Computed values

* MgWB4 (Immm): r²SCAN nearest-neighbour spacing d(B–B) 1.71 Å, minimum Mg–B interatomic distance 2.38 Å, minimum W–B interatomic distance 2.41 Å